Relaxed structures from a DFT study of Ga on Si's site at the Si core of the 30° Shockley partial in SiC (F-43m)

They can include metastable forms and reference structures, such as a clean host or a free molecule. Learned potentials proposed many of the starting structures, and made any amorphous part.

The defect in the dipole's cell (C288GaSi287, net moment 1 μB), relaxed in r2SCAN:
576
Lattice="16.4965 -15.1155 0.7512 15.6266 15.1155 -0.6638 0 0 12.3218" pbc="T T T"
C 9.608 7.227 -0.27
Si 20.34 5.348 -0.163
C 20.321 7.226 -0.171
Si 11.404 7.851 -0.188
Si 22.09 7.862 -0.228
C 11.424 9.744 -0.168
Si 13.272 2.824 -0.088
Si 18.615 2.83 -0.073
C 13.223 4.709 -0.14
C 18.571 4.714 -0.12
Si 15.003 5.337 -0.119
C 14.986 7.223 -0.132
Si 16.766 7.85 -0.128
C 16.771 9.736 -0.105
Si 13.219 10.369 -0.11
Si 18.548 10.362 -0.124
C 18.569 12.247 -0.074
Si 11.667 0.3 0.043
Si 16.933 0.31 0.038
C 16.852 2.196 -0.049
C 13.269 12.261 -0.043
Si 15.068 12.897 -0.023
C 9.974 -0.362 0.116
Si 9.988 -2.252 0.229
Si 20.622 -2.195 0.187
C 22.516 -5.338 0.322
C 24.313 -2.766 0.339
Si 8.252 -4.814 0.365
Si 24.311 -4.685 0.391
C 8.273 -2.994 0.359
C 6.462 -5.39 0.452
Si 4.706 -2.234 0.546
Si 26.144 -2.178 0.644
C 4.736 -0.337 0.656
Si 3.049 0.319 0.741
C 31.686 -0.322 0.838
C 26.299 -0.284 0.929
Si 29.932 0.318 0.887
C 3.238 2.21 0.911
Si 5.059 2.82 0.973
Si 26.521 2.894 1.127
C 5.098 4.713 1.058
C 26.544 4.766 1.164
Si 6.904 5.318 1.191
Si 8.708 7.871 1.243
C 7.368 -0.502 1.258
C 8.785 2.145 1.318
C 24.747 2.351 1.255
C 10.525 4.701 1.331
Si 22.99 5.397 1.292
C 22.98 7.263 1.298
Si 10.565 2.809 1.386
Si 21.268 2.847 1.409
C 15.903 4.71 1.43
C 21.233 4.731 1.371
Si 12.314 5.333 1.383
Si 17.677 5.339 1.42
C 12.304 7.223 1.366
C 17.657 7.223 1.408
Si 14.092 7.85 1.405
Si 19.432 7.851 1.38
C 14.106 9.741 1.43
C 19.43 9.731 1.398
Si 15.892 10.369 1.445
C 23.08 -0.31 1.508
C 14.18 2.194 1.477
C 19.512 2.205 1.475
Si 15.951 2.825 1.479
C 15.935 12.259 1.505
Si 17.721 12.894 1.494
C 12.524 -0.325 1.622
C 17.836 -0.319 1.595
Si 9.001 0.269 1.571
Si 14.279 0.309 1.587
Si 19.588 0.319 1.567
Si 24.722 0.53 1.581
C 14.402 -12.902 1.685
Si 16.186 -12.272 1.666
C 16.231 -10.382 1.728
Si 18.017 -9.755 1.741
Si 16.217 -4.72 1.74
C 16.169 -2.835 1.692
Si 12.608 -2.21 1.708
Si 17.938 -2.204 1.69
Si 12.689 -9.736 1.775
C 12.689 -7.856 1.795
C 18.031 -7.865 1.765
Si 14.463 -7.231 1.764
Si 19.818 -7.24 1.802
C 14.444 -5.347 1.753
C 19.808 -5.348 1.784
Si 10.886 -4.733 1.815
Si 21.595 -4.714 1.833
C 10.854 -2.852 1.781
C 21.553 -2.825 1.771
Si 7.358 -2.303 1.84
Si 23.33 -2.161 1.792
C 23.415 -7.887 1.921
Si 9.134 -7.244 1.896
C 9.123 -5.377 1.908
C 25.219 -5.332 1.967
Si 5.575 -4.763 2.008
C 5.589 -2.892 2.035
Si 27.025 -4.728 2.109
Si 5.798 0.274 2.112
C 27.065 -2.833 2.181
Si 28.884 -2.216 2.255
C 2.192 -0.326 2.273
Si 0.446 0.315 2.32
C 29.031 -0.321 2.403
Si 27.298 0.325 2.483
C 5.989 2.154 2.504
C 27.379 2.226 2.636
Si 25.66 5.387 2.728
Si 7.816 2.744 2.781
Si 23.89 2.95 2.826
C 7.813 4.663 2.768
C 23.875 4.802 2.817
Si 9.606 5.319 2.843
C 9.608 7.227 2.81
C 13.219 4.706 2.941
Si 20.341 5.351 2.917
C 14.987 7.223 2.949
C 20.322 7.231 2.91
Si 11.404 7.853 2.892
Si 22.092 7.871 2.853
C 11.421 9.749 2.91
C 11.482 2.183 2.969
C 16.855 2.198 3.032
C 22.163 2.226 2.95
Si 13.265 2.819 2.994
Si 18.618 2.832 3.008
C 18.573 4.716 2.961
Si 15.002 5.335 2.962
Si 16.768 7.851 2.953
C 16.777 9.74 2.975
Si 13.217 10.37 2.971
Si 18.558 10.367 2.956
C 13.261 12.263 3.039
C 18.601 12.259 3.005
C 15.19 -0.321 3.134
C 20.486 -0.31 3.133
Si 11.584 0.302 3.136
Si 16.943 0.312 3.119
Si 22.223 0.334 3.057
Si 15.06 12.897 3.059
C 17.061 -12.904 3.196
Si 13.53 -12.264 3.244
Si 18.857 -12.275 3.21
C 13.51 -2.84 3.247
Si 15.27 -2.206 3.22
C 9.79 -0.343 3.217
C 13.567 -10.375 3.299
C 18.906 -10.383 3.282
Si 20.702 -9.763 3.339
Si 15.347 -9.749 3.278
C 15.354 -7.86 3.301
Si 11.801 -7.234 3.348
Si 17.135 -7.234 3.302
C 11.785 -5.357 3.34
C 17.119 -5.347 3.289
Si 13.551 -4.723 3.294
Si 18.9 -4.72 3.307
C 18.853 -2.833 3.254
Si 9.943 -2.219 3.314
Si 20.628 -2.195 3.272
C 10.031 -7.865 3.408
C 20.721 -7.865 3.356
Si 22.516 -7.24 3.433
C 22.521 -5.33 3.401
C 24.331 -2.75 3.416
C 6.454 -5.371 3.534
Si 8.216 -4.734 3.452
Si 24.318 -4.679 3.469
C 8.178 -2.816 3.452
Si 4.768 -2.242 3.622
Si 26.181 -2.187 3.723
C 4.949 -0.349 3.712
Si 3.149 0.303 3.803
C 31.66 -0.323 3.922
C 26.426 -0.317 4.028
Si 29.913 0.319 3.974
Si 24.779 0.528 3.956
C 3.262 2.199 3.985
Si 5.074 2.81 4.046
C 5.104 4.709 4.131
Si 26.541 2.905 4.214
C 26.551 4.772 4.247
C 24.784 2.343 4.344
Si 6.906 5.318 4.267
Si 8.708 7.872 4.323
C 8.751 2.127 4.418
C 10.517 4.692 4.413
Si 22.992 5.392 4.374
C 12.302 7.22 4.445
C 22.981 7.258 4.376
Si 10.551 2.795 4.473
Si 21.268 2.849 4.492
C 15.903 4.71 4.51
C 21.234 4.73 4.45
Si 12.31 5.328 4.464
Si 17.676 5.339 4.5
C 17.656 7.223 4.489
Si 14.091 7.849 4.485
Si 19.43 7.85 4.461
C 14.106 9.74 4.508
C 19.427 9.729 4.483
Si 15.893 10.368 4.524
C 23.206 -0.271 4.617
Si 14.282 0.309 4.649
C 14.182 2.195 4.554
C 19.514 2.206 4.555
Si 15.952 2.825 4.557
C 15.936 12.259 4.579
Si 17.724 12.896 4.565
Si 16.182 -12.269 4.747
C 12.531 -0.328 4.669
C 17.842 -0.317 4.679
Si 19.595 0.321 4.654
C 14.397 -12.901 4.765
C 16.229 -10.379 4.809
Si 18.016 -9.751 4.822
C 18.032 -7.86 4.846
Si 14.465 -7.229 4.846
C 14.446 -5.346 4.836
Si 16.219 -4.718 4.822
C 10.855 -2.857 4.836
C 16.172 -2.833 4.775
Si 12.608 -2.212 4.775
Si 17.941 -2.203 4.773
Si 8.928 0.262 4.823
Si 12.695 -9.732 4.857
C 12.692 -7.853 4.878
Si 19.821 -7.235 4.883
C 19.815 -5.341 4.864
Si 10.887 -4.737 4.882
Si 21.604 -4.705 4.913
C 21.575 -2.809 4.85
Si 23.365 -2.143 4.881
C 23.416 -7.886 5
Si 9.135 -7.248 4.956
C 9.124 -5.382 4.954
C 25.219 -5.33 5.047
Si 5.571 -4.767 5.1
C 5.576 -2.9 5.149
Si 7.335 -2.296 5.101
Si 27.025 -4.731 5.194
C 27.065 -2.837 5.272
Si 28.882 -2.212 5.343
C 2.205 -0.323 5.317
Si 0.455 0.316 5.376
Si 5.721 0.291 5.366
C 29.019 -0.316 5.504
Si 27.273 0.339 5.575
C 5.956 2.178 5.603
C 7.34 -0.489 5.681
C 27.385 2.231 5.722
C 7.807 4.672 5.849
Si 25.658 5.391 5.809
Si 7.797 2.759 5.872
Si 23.898 2.912 5.894
C 23.882 4.78 5.892
Si 9.604 5.321 5.924
C 9.608 7.228 5.89
Si 22.09 7.862 5.932
C 11.499 2.185 6.047
C 22.166 2.23 6.029
C 13.222 4.71 6.021
C 18.571 4.714 6.041
Si 15.003 5.337 6.042
Si 20.339 5.348 5.998
C 14.986 7.224 6.029
C 20.32 7.226 5.99
Si 11.405 7.851 5.972
Si 16.766 7.85 6.034
C 11.424 9.744 5.99
Si 18.547 10.362 6.037
Si 22.271 0.352 6.127
C 16.853 2.197 6.111
Si 13.272 2.825 6.073
Si 18.616 2.831 6.088
C 16.771 9.737 6.056
Si 13.22 10.369 6.051
C 18.569 12.247 6.088
C 13.27 12.261 6.117
Si 15.07 12.898 6.138
C 15.174 -0.319 6.215
C 20.519 -0.303 6.203
Si 11.666 0.3 6.204
Si 16.935 0.311 6.198
C 17.065 -12.904 6.27
Si 13.534 -12.263 6.329
Si 18.861 -12.275 6.284
C 13.5 -2.835 6.328
C 18.861 -2.828 6.334
Si 15.264 -2.204 6.3
C 9.974 -0.362 6.277
C 13.569 -10.374 6.381
C 18.908 -10.384 6.357
Si 20.704 -9.767 6.415
Si 15.348 -9.747 6.359
C 15.356 -7.86 6.381
C 20.722 -7.868 6.435
Si 11.798 -7.229 6.429
Si 17.137 -7.233 6.383
C 11.776 -5.35 6.422
C 17.123 -5.345 6.37
Si 13.546 -4.719 6.375
Si 18.904 -4.717 6.387
Si 9.987 -2.252 6.39
Si 20.639 -2.189 6.35
C 10.023 -7.851 6.488
Si 22.516 -7.242 6.513
C 22.52 -5.333 6.483
Si 8.251 -4.814 6.526
C 8.272 -2.994 6.52
C 24.324 -2.76 6.503
C 6.461 -5.39 6.613
Si 24.315 -4.684 6.553
Si 4.705 -2.233 6.707
Si 26.157 -2.187 6.802
C 4.736 -0.337 6.817
Si 3.049 0.319 6.902
C 31.691 -0.322 6.996
Si 29.94 0.319 7.044
C 26.327 -0.294 7.075
C 3.237 2.211 7.072
Si 5.058 2.82 7.134
C 5.098 4.713 7.219
Si 26.539 2.901 7.293
C 26.547 4.77 7.326
C 7.368 -0.502 7.419
C 24.765 2.344 7.424
Si 6.904 5.318 7.352
Si 22.992 5.393 7.448
Si 8.708 7.871 7.404
C 8.785 2.145 7.479
Si 10.565 2.809 7.547
C 10.525 4.701 7.491
C 21.234 4.73 7.529
Si 12.313 5.333 7.544
C 12.304 7.224 7.527
C 22.981 7.26 7.454
Si 19.431 7.851 7.541
Si 24.77 0.528 7.623
C 14.18 2.195 7.637
C 19.514 2.205 7.633
Si 15.95 2.825 7.639
Si 21.27 2.847 7.574
C 15.902 4.71 7.591
Si 17.676 5.34 7.581
C 17.657 7.223 7.569
Si 14.092 7.851 7.567
C 14.105 9.741 7.591
C 19.429 9.731 7.559
Si 15.892 10.369 7.607
C 17.843 -0.318 7.749
C 23.135 -0.297 7.708
Si 9 0.269 7.732
Si 14.278 0.31 7.747
Si 19.599 0.32 7.724
C 15.934 12.259 7.666
Si 17.72 12.894 7.655
C 14.406 -12.9 7.846
Si 16.188 -12.271 7.828
Si 17.942 -2.203 7.85
C 12.524 -0.325 7.782
C 16.233 -10.38 7.889
Si 18.019 -9.754 7.902
Si 12.693 -9.734 7.937
C 18.032 -7.863 7.926
Si 14.465 -7.23 7.925
C 14.445 -5.346 7.914
C 19.812 -5.345 7.945
Si 16.219 -4.719 7.901
C 10.854 -2.852 7.941
C 16.172 -2.833 7.851
C 21.565 -2.818 7.934
Si 12.608 -2.209 7.868
C 12.691 -7.854 7.956
Si 19.82 -7.238 7.963
Si 10.886 -4.733 7.976
Si 21.6 -4.711 7.996
Si 7.358 -2.303 8.001
Si 23.351 -2.166 7.971
C 23.415 -7.887 8.082
Si 9.134 -7.245 8.056
C 9.123 -5.377 8.068
C 25.219 -5.333 8.129
Si 5.575 -4.762 8.168
C 5.589 -2.891 8.196
Si 27.026 -4.732 8.269
C 27.068 -2.843 8.337
Si 5.798 0.274 8.274
Si 28.885 -2.215 8.415
C 2.192 -0.326 8.435
Si 0.446 0.315 8.482
C 29.041 -0.319 8.554
Si 27.309 0.331 8.647
C 5.989 2.154 8.665
C 27.383 2.231 8.801
Si 7.816 2.744 8.942
C 7.813 4.663 8.929
Si 25.661 5.39 8.891
Si 23.885 2.95 8.999
C 23.874 4.805 8.969
Si 9.606 5.319 9.004
C 9.607 7.227 8.971
Si 22.093 7.87 9.012
C 11.482 2.183 9.13
C 22.159 2.225 9.113
C 13.219 4.706 9.102
C 18.573 4.715 9.12
Si 15.002 5.335 9.123
Si 20.341 5.35 9.077
C 14.987 7.223 9.11
C 20.322 7.231 9.069
Si 11.403 7.853 9.053
Si 16.768 7.851 9.114
C 11.419 9.749 9.073
C 16.777 9.74 9.136
Si 13.215 10.371 9.133
Si 18.558 10.367 9.117
Si 22.219 0.334 9.244
C 16.855 2.197 9.19
Si 13.265 2.819 9.155
Si 18.617 2.831 9.167
C 13.258 12.264 9.201
C 18.6 12.259 9.166
Si 15.057 12.897 9.221
C 15.19 -0.32 9.292
C 20.48 -0.312 9.285
Si 11.584 0.302 9.296
Si 16.943 0.311 9.275
C 17.061 -12.904 9.357
Si 13.533 -12.263 9.408
Si 18.857 -12.275 9.371
C 18.905 -10.384 9.443
Si 15.348 -9.748 9.439
C 17.119 -5.347 9.45
C 13.51 -2.839 9.407
C 18.851 -2.834 9.414
Si 15.27 -2.206 9.379
Si 20.626 -2.198 9.435
C 9.79 -0.343 9.377
C 13.569 -10.373 9.461
Si 20.701 -9.764 9.499
C 15.354 -7.86 9.461
C 20.72 -7.867 9.517
Si 11.802 -7.233 9.509
Si 17.135 -7.235 9.463
C 11.785 -5.355 9.501
Si 13.551 -4.722 9.455
Si 18.9 -4.721 9.468
Si 9.943 -2.219 9.475
C 10.031 -7.862 9.568
Si 22.515 -7.242 9.594
C 22.52 -5.334 9.564
Si 8.216 -4.734 9.612
Si 24.316 -4.682 9.635
C 8.179 -2.817 9.612
C 24.329 -2.756 9.585
C 6.454 -5.372 9.694
Si 4.767 -2.242 9.783
Si 26.188 -2.195 9.882
C 4.948 -0.349 9.874
Si 3.148 0.303 9.965
C 26.486 -0.36 10.149
C 31.658 -0.323 10.084
Si 29.91 0.317 10.135
C 3.261 2.198 10.146
Si 5.073 2.809 10.207
Ga 24.765 0.504 10.327
C 5.104 4.707 10.292
Si 26.532 2.917 10.377
C 26.558 4.786 10.408
Si 6.905 5.317 10.428
C 24.774 2.428 10.509
Si 22.991 5.394 10.535
C 22.981 7.26 10.535
Si 8.707 7.87 10.484
C 8.751 2.126 10.578
Si 10.552 2.795 10.635
C 10.517 4.692 10.574
C 21.232 4.731 10.61
Si 12.31 5.328 10.625
C 12.302 7.221 10.606
C 17.657 7.222 10.65
Si 14.091 7.849 10.646
Si 19.431 7.849 10.622
C 19.427 9.728 10.643
C 14.182 2.194 10.715
C 19.508 2.204 10.714
Si 15.952 2.825 10.718
Si 21.263 2.848 10.655
C 15.903 4.71 10.671
Si 17.677 5.339 10.66
C 14.105 9.74 10.669
Si 15.892 10.368 10.685
C 15.935 12.259 10.74
Si 17.723 12.895 10.726
C 12.531 -0.328 10.83
C 17.832 -0.32 10.834
C 23.084 -0.326 10.798
Si 14.282 0.309 10.809
Si 19.583 0.318 10.811
C 14.397 -12.902 10.928
Si 16.181 -12.271 10.909
C 16.169 -2.834 10.935
Si 12.608 -2.212 10.935
Si 17.936 -2.205 10.932
C 16.229 -10.381 10.97
Si 18.015 -9.753 10.983
Si 12.697 -9.727 11.019
C 18.029 -7.864 11.007
C 12.694 -7.848 11.039
Si 14.466 -7.228 11.007
Si 19.817 -7.24 11.044
C 19.807 -5.351 11.026
C 14.445 -5.345 10.997
Si 10.887 -4.736 11.043
Si 16.218 -4.719 10.983
C 10.855 -2.857 10.997
C 21.554 -2.833 11.014
Si 23.336 -2.159 11.045
Si 8.928 0.262 10.984
Si 9.134 -7.247 11.117
C 9.124 -5.381 11.114
Si 21.594 -4.717 11.076
C 23.415 -7.889 11.161
C 25.217 -5.335 11.21
Si 5.572 -4.768 11.261
C 5.576 -2.901 11.309
Si 7.336 -2.296 11.262
Si 27.022 -4.732 11.359
C 27.059 -2.843 11.441
Si 28.875 -2.212 11.506
C 2.203 -0.324 11.479
Si 0.451 0.315 11.538
Si 5.721 0.291 11.527
C 29.014 -0.317 11.67
Si 27.259 0.334 11.733
C 7.34 -0.489 11.842
C 5.956 2.178 11.764
C 27.377 2.229 11.881
Si 7.797 2.759 12.033
C 7.807 4.671 12.011
Si 25.654 5.393 11.97
Si 23.885 2.927 12.057
C 23.872 4.797 12.061
Si 9.604 5.321 12.085
C 11.499 2.185 12.208
C 22.153 2.226 12.187
Si 22.222 0.335 12.289
C 17.064 -12.905 12.431
Si 18.86 -12.276 12.445
C 15.172 -0.32 12.376
C 20.475 -0.309 12.366
Si 13.527 -12.266 12.489
C 13.568 -10.375 12.542
C 18.906 -10.386 12.518
Si 15.346 -9.749 12.521
C 15.354 -7.862 12.542
Si 17.134 -7.236 12.544
C 17.118 -5.349 12.531
Si 13.546 -4.719 12.536
Si 18.898 -4.722 12.548
C 13.499 -2.835 12.489
C 18.849 -2.835 12.494
Si 15.263 -2.205 12.461
Si 20.703 -9.769 12.576
C 20.72 -7.871 12.596
Si 11.797 -7.229 12.59
C 11.775 -5.349 12.583
C 10.022 -7.848 12.65
Si 22.514 -7.245 12.674
